{"formula": "Hf2CuAl", "sg": "Amm2", "xc": "GGA-PBEsol", "E_f [eV atom⁻¹]": -0.24}
{"formula": "Nb3Ru", "sg": "P4/mmm", "xc": "RPA@r2SCAN", "E_f [eV atom⁻¹]": -0.24}
{"formula": "WGa2", "sg": "R-3m", "xc": "optB88-vdW", "remark": "doubtful: it includes the strain energy of another functional's geometry", "E_f [eV atom⁻¹]": 0.64}
{"formula": "MgScTiCSn", "sg": "Pmmm", "xc": "DFT-LDA", "E_f [eV atom⁻¹]": -0.45}
{"formula": "Nb2Co3Ni3", "sg": "C222", "xc": "DFT-LDA", "E_f [eV atom⁻¹]": -0.22}
{"formula": "CdZn5O6", "sg": "C222", "xc": "r2SCAN+D3(BJ)-ATM", "remark": "doubtful: it includes the strain energy of another functional's geometry", "E_f [eV atom⁻¹]": -1.54}
{"formula": "Rb2PdF2I2", "sg": "Pmm2", "xc": "PET-MAD-S 1.6 (machine-learned potential)", "E_f [eV atom⁻¹]": -1.77}
{"formula": "Nb6MoRh", "sg": "Cmmm", "xc": "r²SCAN", "E_f [eV atom⁻¹]": -0.19}
{"formula": "IrSbP", "sg": "P21/c", "xc": "SevenNet-0 (machine-learned potential)", "E_f [eV atom⁻¹]": -0.51}
{"formula": "wurtzite-derived Zn2SbN3", "xc": "PET-OMAD-S (machine-learned potential)", "E_f [eV atom⁻¹]": 0.06}
{"formula": "KSrMg4", "sg": "F-43m", "xc": "WC", "E_f [eV atom⁻¹]": -0.01}
{"formula": "La2AlGaO6", "sg": "R-3", "xc": "DFT-LDA", "remark": "doubtful: it includes the strain energy of another functional's geometry", "E_f [eV atom⁻¹]": -3.31}